[r2SCAN+U+rVV10] K2MnVCl6 [Pmc21]: net spin moment = 0.00 μ_B/atom
[r²SCAN] Cu2PtS6 [Pnnm]: net spin moment = 0.00 μ_B/atom